First-principles data

crystal; space group; system; method; remark; result
tetragonal indium vanadate; I41/a; +1.5% [100]/[001] shear strain; PET-OMAD-S (machine-learned potential); -; "energy relative to the unstrained cell 0.190 meV/atom; shear stress 0.413 GPa"
wurtzite CdSe; P63mc; +2.4% uniaxial strain along [1-100]; MACE-MPA-0+D3(BJ) (machine-learned potential); -; "energy relative to the unstrained cell 1.724 meV/atom; uniaxial stress, positive in tension 0.820 GPa"
cubic TiMnFe4; F-43m; +2.25% [001]/[110] shear strain; SevenNet-0 (machine-learned potential); -; "energy relative to the unstrained cell 1.284 meV/atom; shear stress 1.475 GPa"
monoclinic AgCuO2; P21/c; +1.8% [100]/[010] shear strain; r²SCAN; -; "energy relative to the unstrained cell 0.525 meV/atom; shear stress 0.807 GPa"
orthorhombic La2Cu2O5; Pbam; -2.4% (001) biaxial strain; r²SCAN; doubtful; energy relative to the unstrained cell 12.27 meV/atom
orthorhombic perovskite SZO; Pnma; +1% (100) biaxial strain; PBEsol; -; "energy relative to the unstrained cell 2.463 meV/atom; mean in-plane stress, positive in tension 2.852 GPa"
Ca4HfPtO8; P2/m; -4.5% biaxial strain in the (010) plane; PET-OMAD-S (machine-learned potential); -; "energy relative to the unstrained cell 43.80 meV/atom; mean in-plane stress, positive in tension -12.94 GPa"
β-CuCNS; R3m; -3% (10-10) biaxial strain; PET-OMat-S (machine-learned potential); -; "energy relative to the unstrained cell 13.13 meV/atom; mean in-plane stress, positive in tension -4.010 GPa"
orthorhombic InGa3Al2N6; C222; -1% (001) biaxial strain; r²SCAN; -; "energy relative to the unstrained cell 1.906 meV/atom; mean in-plane stress, positive in tension -2.649 GPa"
tetragonal AgCuHgGeTe4; I-4; under uniaxial strain of +0.8% in the [110] direction; optPBE-vdW; -; "energy relative to the unstrained cell 0.209 meV/atom; uniaxial stress, positive in tension 0.289 GPa"
triclinic Lu3CuO6; P-1; under uniaxial strain of -1.5% in the [010] direction; PBEsol; -; "energy relative to the unstrained cell 2.626 meV/atom; uniaxial stress, positive in tension -4.416 GPa"
PtNi7; Cmmm; +2.4% biaxial strain in the (001) plane, other dimensions held; MEAM (force field); -; "energy relative to the unstrained cell 16.55 meV/atom; mean in-plane stress, positive in tension 9.113 GPa"
TlSe-type InGaSe2; I4/mcm; +1.6% uniaxial strain along [110]; PET-OMAD-S (machine-learned potential); -; "energy relative to the unstrained cell 0.630 meV/atom; uniaxial stress, positive in tension 0.503 GPa"
orthorhombic Ca3Mg; Cmcm; under uniaxial strain of -0.75% in the [001] direction; r²SCAN; doubtful; energy relative to the unstrained cell -0.007 meV/atom
Te3As4; R-3m; -1.5% uniaxial strain along [0001]; r2SCAN+D3(BJ); -; "energy relative to the unstrained cell 0.625 meV/atom; uniaxial stress, positive in tension -0.492 GPa"
h-zirconium ruthenium phosphide; P-62m; -1% (11-20) biaxial strain; PET-OMAD-S (machine-learned potential); -; "energy relative to the unstrained cell 3.454 meV/atom; mean in-plane stress, positive in tension -3.696 GPa"